DFT results

In3Pd3Pt3Sc2Zr (Imm2, No. 44) by MACE-MPA-0 (machine-learned potential) (remark: doubtful: the cell and its end members may not have kept one structure) -> ΔH_mix relative to ScPtPdIn (F-43m) and ZrPtPdIn (F-43m) 1.067 meV per atom